r2SCAN meta-GGA gives a pair made of arsenic on the silicon site and fluorine on the carbon site in 4H-silicon carbide (4H polytype, charge +2, on the C site with 4 Si at 1.89 Å and the Si site with 4 C at 1.89 to 1.90 Å, atom: As with 3 C at 1.95 to 1.98 Å, part of the defect) a ground-state partial charge on arsenic from Bader analysis of 0.77 e.

r2SCAN meta-GGA gives Cu on Ga's site next to Se on As's site in zinc-blende GaAs (F-43m) (charge -1, atom: As with 1 Cu at 2.35 Å and 3 Ga at 2.42 to 2.43 Å, 2.4 Å from the defect) a ground-state partial charge on arsenic from Bader analysis of -0.59 e and an As Bader charge variation ΔQ with respect to the perfect lattice of 0.08 e.